Calculated properties

| Compound | Symmetry | Case | Theory | Remark | Result |
|---|---|---|---|---|---|
| rhombohedral molybdenum disulfide | - | Nb atom occupying a Mo lattice site (NbMo), with the pure elements as reservoirs | HSE06 | a hybrid suits this metal reservoir poorly; not checked against measurements | defect formation energy E^f for a mid-gap Fermi level -1.37 eV; equilibrium charge state for a mid-gap Fermi level -1 e; ΔE_f(q = -1) with the Fermi energy at the VBM -0.70 eV |
| Pca2₁ HfO2 with 3.12% Ca on cation sites, compensated by vacancies on 1.56% of O sites | - | (001) film at -1% biaxial strain, one quasi-random Hf31CaO63 cell | r2SCAN+rVV10 | - | volume per cation site 32.83 Å^3; average polar distortion amplitude per anion, measured from the fluorite positions 0.284 Å; σ_in-plane, mean (+ tensile, − compressive) -4.9 GPa |
| CdI2-type hafnium disulfide | - | Cl atom occupying a S lattice site (ClS), with the pure elements as reservoirs | r2SCAN+rVV10 with HSE06 band edges | not checked against measurements | defect formation energy E^f for a mid-gap Fermi level -0.88 eV; equilibrium charge state for a mid-gap Fermi level 1 e |
| the gas-phase dissociation SeMeBr → SeBr + CH3 | - | - | ωB97M-V//ωB97X-D3(BJ) | not checked against measurements | BDE at 0 K 2.54 eV |
| a single Al adatom at an A step (with a square microfacet) of Cu(111) | - | - | transition-state theory on PBEsol with r2SCAN+rVV10's prefactor | the same calculation in r2SCAN+rVV10 missed its lab check on barriers | step-edge diffusion hop rate per path along the lower side of the step at 25 °C 1.3e+07 s⁻¹; step-edge diffusion hop rate per path along the lower side of the step at 100 °C 1.8e+08 s⁻¹; step-edge diffusion hop rate per path along the lower side of the step at 250 °C 3.4e+09 s⁻¹; step-edge diffusion hop rate per path along the lower side of the step at 400 °C 1.8e+10 s⁻¹ |
| bixbyite indium oxide | Ia-3, #206 | Bi atom occupying an In lattice site (BiIn), charge +2, on the In site with 6 O at 2.18 Å, atom: O with 1 Bi at 2.12 Å and 3 In at 2.20 to 2.30 Å, 2.1 Å from the defect | HSE06 ΔSCF on r2SCAN geometries | such values missed their lab check | E_B(O 1s) − E_B(O 1s, perfect crystal) 1.33 eV |
| isolated Rh atom adsorbed at the B-type ledge of Ru(0001) (triangular microfacet geometry) | - | - | r2SCAN+rVV10 | this method missed its lab check on barriers; the slab's magnetism may be an artefact | step-edge diffusion barrier (hopping along the step's foot) 0.550 eV |
| amorphous HfO2 with 6.7 OH per nm² | - | reaction C3H9Si* + H2O → C3H10OSi + H* at a full inhibitor layer of (dimethylamino)trimethylsilane (bound by SiMe3(NMe2) + H* → SiC3H9* + C2H7N; 2.5 per nm²), 1.19 nm² cell, gas at 10 Pa | transition-state theory on HSE06-D3(BJ)//r2SCAN+rVV10 | r2SCAN+rVV10 missed its lab check on layers' densities and losses; a higher saddle may lie on the way; one patch of a glass that a learned potential made; with estimated vibrations | lg(r_net / s⁻¹) per site, competing pathways excluded, T = 150 °C -10.2; lg(r_net / s⁻¹) per site, competing pathways excluded, T = 250 °C -8.2; lg(r_net / s⁻¹) per site, competing pathways excluded, T = 350 °C -6.8; lg(r_net / s⁻¹) per site, competing pathways excluded, T = 450 °C -5.8 |